Calculated properties

Br1 Cs2 I3 Sn1 (space group Immm), (100) slab, 11.5 Å thick film by PET-OMat-S (machine-learned potential) → surface formation energy 0.07 J/m2